{"formula": "(0001) surface of β-Si3N4 bearing 6.0 NH2 and 6.0 NH per square nanometer", "case": "band of the antisymmetric N-H stretch of weakly hydrogen-bonded NH2 bonded to Hf and Si (one mode per cell) at the reacting site after the step N-Hf(NH2)(NEtMe)2* + NH3 → N-Hf(NH2)2(NEtMe)* + HNEtMe (earlier: Hf(NEtMe)4 binds at N-H and loses NEtMe as HNEtMe, then NH3 replaces the grafted group's NEtMe with NH2, releasing HNEtMe), slab model with a cell area of 1.5 nm²", "xc": "rev-vdW-DF2", "remark": "such values missed their lab check in r2SCAN+rVV10; the product may have lower forms", "ω_harm [cm⁻¹]": 3422}
{"formula": "a-SiO2 (4.1 OH/nm²)", "case": "band of the bend of OH bonded to Si (mixed with the Si-O stretch of OH bonded to Si; the 2nd highest in wavenumber of 3 such; one mode per cell) at the reacting site before the step O-H* + O-Hf(OH)3* → (O)2Hf(OH)2* + H2O (earlier: HfCl4 binds at O-H and loses Cl as HCl, then H2O replaces the grafted group's Cl with OH, releasing HCl (three times)), slab model with a cell area of 1.5 nm²", "xc": "DFT-PBEsol", "remark": "such values missed their lab check in r2SCAN+rVV10; one small patch, and a learned potential made the glass", "ω_harm [cm⁻¹]": 1025}
{"formula": "Ru(0001) with no preadsorbed species", "case": "band of the antisymmetric Ti-N stretch of N bonded to two C, Ru and Ti (mixed with the skeletal bend at N bonded to two C, Ru and Ti; one mode per cell) at the reacting site after the step Ti(NMe2)4 → Ti(NMe2)3* + NMe2*, slab model with a cell area of 1.0 nm²", "xc": "DFT-PBEsol", "remark": "such values missed their lab check in r2SCAN+rVV10; the product may have lower forms", "ω_harm [cm⁻¹]": 523}
{"formula": "α-SnO", "case": "hydrogen-vacancy pair (H_i–Va_Sn), charge -1, C1 but nearly Cs symmetry, local vibrational mode: the highest of 3, mainly a stretch of O-H", "xc": "HSE06 at r²SCAN's lattice", "harmonic vibrational wavenumber [cm⁻¹]": 3734}
{"formula": "hydroxylated m-HfO2(-111) surface (OH coverage: 2.3 nm⁻² terminal, 2.3 nm⁻² bridging)", "case": "band of the bend of OH bonded to two Hf (the higher in wavenumber of 2 such; 3 modes per cell) at the reacting site before the step O-H* + TaCl5 → O-TaCl4* + HCl, slab model with a cell area of 1.3 nm²", "xc": "rev-vdW-DF2", "remark": "such values missed their lab check in r2SCAN+rVV10", "intensity-weighted band centre (harmonic) [cm⁻¹]": 1073}
{"formula": "Mo(110) with no preadsorbed species", "case": "band of the antisymmetric stretch of H bonded to Mo and Si (mixed with the symmetric stretch of H bonded to Mo and Si; the higher in wavenumber of 2 such; one mode per cell) at the reacting site before the step SiH2Cl* → SiH2* + Cl* (earlier: SiH2Cl2 dissociates at its bond to Cl), slab model with a cell area of 1.1 nm²", "xc": "rev-vdW-DF2", "remark": "such values missed their lab check in r2SCAN+rVV10", "ω_harm [cm⁻¹]": 1159}
{"formula": "α-Al2O3", "sg": "R-3c", "case": "Y on Al's site next to interstitial O, charge 0, C1 symmetry, local vibrational mode: the highest of 2, mainly a stretch of O-O", "xc": "RPBE at r²SCAN's lattice", "remark": "its lab check passed, but had no case like this", "harmonic vibrational wavenumber [cm⁻¹]": 1064}
{"formula": "silicon (100)-(2×1) surface with one NH2 group and one hydrogen atom per dimer and the groups lined up on one side of the row", "case": "band of the wag of CH2 bonded to C and N (mixed with the umbrella of CH3 bonded to C; 3 modes per cell) at the reacting site after the step N-H* + Hf(NEtMe)4 → N-Hf(NEtMe)3* + HNEtMe, slab model with a cell area of 1.2 nm²", "xc": "rev-vdW-DF2", "remark": "the product may have lower forms", "intensity-weighted band centre (harmonic) [cm⁻¹]": 1336}
{"formula": "a-InGaZnO4 (6.9 OH/nm²)", "case": "band of the bend of NH bonded to C and Si (the lower in wavenumber of 2 such; one mode per cell) at the reacting site before the step O-H* + O-SiH2(NHtBu)* → (O)2SiH2* + tBuNH2 (earlier: SiH2(NHtBu)2 binds at O-H and loses NHtBu as tBuNH2), slab model with a cell area of 1.2 nm²", "xc": "r²SCAN+rVV10", "remark": "such values missed their lab check in r2SCAN+rVV10; one small patch, and a learned potential made the glass", "ω_harm [cm⁻¹]": 873}
{"formula": "cubic Sc2O3", "sg": "Ia-3", "case": "vacancy of O next to interstitial H, charge -1, C1 symmetry, local vibrational mode: the 2nd highest of 3", "xc": "RPBE at r²SCAN's lattice", "harmonic vibrational frequency (80-site supercell, single k-point) [cm⁻¹]": 1025}
{"formula": "GaN(10-10) with 1 ML NH2 atop surface Ga and 1 ML H atop surface N (one per site)", "case": "band of the wag of NH2 bonded to Ga (2 modes per cell) at the reacting site before the step N-H* + SiMe3(NMe2) → N-SiMe3* + HNMe2, slab model with a cell area of 1.0 nm²", "xc": "DFT-PBEsol", "intensity-weighted band centre (harmonic) [cm⁻¹]": 700}
{"formula": "2H-WSe2", "case": "hydrogen-oxygen pair (H_i–O_Se), 2H polytype, at the measured lattice, charge 0, C3v symmetry, local vibrational mode: the 4th highest of 4, 2-fold degenerate", "xc": "DFT-r2SCAN", "remark": "a nearby empty level may soften the modes too much", "harmonic vibrational wavenumber [cm⁻¹]": 354, "harmonic LVM frequency ω after D-for-H substitution at the defect [cm⁻¹]": 326, "¹⁸O-labelled mode wavenumber in the harmonic approximation (label replacing the ¹⁶O of the defect) [cm⁻¹]": 338}
{"formula": "Ir(111) with no preadsorbed species", "case": "band of the Ir-H stretch of IrH bonded to 9 Ir (one mode per cell) at the reacting site before the step Me* + H* → CH4 (earlier: CH4 dissociates at a bond to H), slab model with a cell area of 1.0 nm²", "xc": "DFT-PBEsol", "remark": "such values missed their lab check in r2SCAN+rVV10", "ω_harm [cm⁻¹]": 2177}
{"formula": "Rh(111) with no preadsorbed species", "case": "band of the C-C stretch of CH bonded to two C and Rh (mixed with the skeletal bend at Rh bonded to two C and 9 Rh; the lower in wavenumber of 2 such; one mode per cell) at the reacting site before the step C5H5* + H* → CpH (earlier: CpH dissociates at a bond to H), slab model with a cell area of 1.0 nm²", "xc": "DFT-PBEsol", "remark": "such values missed their lab check in r2SCAN+rVV10", "ω_harm [cm⁻¹]": 981}
{"formula": "4H-SiC", "sg": "P63mc", "case": "C on Si's site next to Ga on Si's site, 4H polytype, charge 0, Cs symmetry, local vibrational mode: the 2nd highest of 3, in a phonon gap", "xc": "PBEsol at r²SCAN's lattice", "remark": "its lab check passed, but had no case like this", "harmonic vibrational wavenumber [cm⁻¹]": 692}